Calculated properties

We ran GGA-PBEsol on Al4CO4 [Cmc21] (remark: doubtful) and found that its hole mass (harmonic mean over directions) is 5.270 m_e.

When ZnSb2O6 [C2/m] is calculated with HLE16 (remark: doubtful), the hole mass (harmonic mean over directions) is 5.066 m_e.

When modified spinel Zn2SiO4 (-1.2% biaxial strain in the (100) plane) is calculated with GGA-PBEsol, the hole mass (harmonic mean over directions) is 1.181 m_e, the energy relative to the unstrained cell is 2.926 meV/atom and the mean in-plane stress, positive in tension is -3.658 GPa.

When FrRb2VTe4 [I-42m] (on the lattice of FrRb2TaTe4) is calculated with r2SCAN meta-GGA, the hole mass (harmonic mean over directions) is 0.907 m_e.

When LaGaN2 [P3121] (-2.4% uniaxial strain along [0001]) is calculated with GGA-PBEsol, the hole mass (harmonic mean over directions) is 1.397 m_e, the energy relative to the unstrained cell is 4.647 meV/atom and the uniaxial stress, positive in tension is -4.133 GPa.

When SrH4O2Br2 [C2/m] is calculated with SG4, the hole mass (harmonic mean over directions) is 1.995 m_e.

We ran SCAN on TlK2CsCl4 [P2/m] (+1.5% biaxial strain in the (010) plane) and found that its hole mass (harmonic mean over directions) is 1.867 m_e, its median energy of the optical transitions is 9.406 eV, its energy relative to the unstrained cell is 1.197 meV/atom and its mean in-plane stress, positive in tension is 0.444 GPa.

We ran TASK on NaHCl2 [Pnnm] (+3% uniaxial strain along [010]) and found that its hole mass (harmonic mean over directions) is 1.895 m_e.